DFT results

Formula & Symmetry & Functional & Remark & Formation energy [eV atom⁻¹] \\
\hline
Hf2TiSe6 & C2/m & r²SCAN+D3(BJ) & - & -1.47 \\
Mo2ReS3Se3 & Cm & SOGGA & doubtful: it includes the strain energy of another functional's geometry & -0.64 \\
In2GaBAs4 & I-42m & AM05 & doubtful: it includes the strain energy of another functional's geometry & -0.05 \\
Ba5P4 & Cmce & SevenNet-0+D3(BJ) (machine-learned potential) & - & -1.07 \\